Computed values

GeSi (space group R-3m), +3% biaxial strain in the (11-20) plane by HSE => theoretical smallest direct gap 1.146 eV
BeTe (space group P4_2/mnm), +1% uniaxial strain along [110] by GFN1-xTB (tight binding) => total energy per atom referenced to zero strain 0.791 meV per atom, tension-positive uniaxial stress 1.116 GPa
SSeSi (space group C2/m), at 2 GPa by RS-DDH => theoretical smallest direct gap 4.034 eV
CdHg3S4 (space group I-42m) by PET-OMat-S+D3(BJ) (machine-learned potential) => volume per atom 26 A^3/atom
GaIn3PSb3 (space group R3m), at 0.5 GPa by PET-OMat-S (machine-learned potential) => softest optical mode frequency at q = 0 (negative if unstable) 23.90 cm^-1
ZrSe2 (space group P63mc), on the lattice of TiSe2 by r2SCAN+rVV10 => average nearest-neighbor distance 2.637 Å, average Zr-site bond length (6 nearest neighbors) 2.638 Å
CGeZr2 (space group R3m) by MACE-MPA-0 (machine-learned potential) => formation enthalpy -0.8 eV atom⁻¹
Sn2Si2CGe3 (space group Amm2) by HSE12 => softest optical mode frequency at q = 0 (negative if unstable) 50.49 cm^-1